Q: What does r²SCAN give for AgAlGeS$_4$ (C2)?
A: The mean electron effective mass is 0.97 electron masses.

Task: estimate the MVS result for BeCdHgSe3 (P3m1) (-0.5% biaxial strain in the (0001) plane).
Answer: mean electron effective mass 0.16 electron masses

Q: What does GGA-PBEsol give for BaCdO$_2$ (P4/nmm)?
A: The mean electron effective mass is 0.23 electron masses.

Q: What does MS0 give for CdInGaGeN4 (I-4) (-3% uniaxial strain along [100], other dimensions held)?
A: The mean electron effective mass is 0.10 electron masses.

Task: estimate the GLLB-SC result for Hf$_2$CN$_4$ (P-3m1) ((0001) biaxial strain, ε = +1%).
Answer: mean electron effective mass 0.91 electron masses

Task: estimate the PBEsol+D3(BJ) result for Au$_3$AsS$_4$ (Pmn2$_1$) (remark: doubtful: the gap is so narrow that the bands may be inverted).
Answer: mean electron effective mass 0.92 electron masses

Task: estimate the MVS result for Zn$_3$InAlSe$_6$ (R3) ((0001) biaxial strain, ε = +1.5%).
Answer: mean electron effective mass 0.21 electron masses

Q: What does HSE06+D3(BJ) give for In$_4$Bi$_2$Se$_9$ (P-1)?
A: The mean electron effective mass is 0.40 electron masses.

Q: What does GGA-PBEsol give for Al$_7$P$_2$As$_2$Sb$_3$ (R3m) (remark: doubtful)?
A: The mean electron effective mass is 0.16 electron masses.

Q: What does r²SCAN give for Mo$_4$Te$_7$Se (Cm)?
A: The mean electron effective mass is 0.70 electron masses.

Q: What does HLE17 give for Ge$_2$BiNbO$_6$ (R3) (cell parameters taken from Sn$_2$BiNbO$_6$) (remark: doubtful)?
A: The mean electron effective mass is 4.23 electron masses.

Q: What does SOGGA give for C$_3$I$_3$P$_3$ (R-3c) (at p = 3 GPa)?
A: The mean electron effective mass is 0.52 electron masses.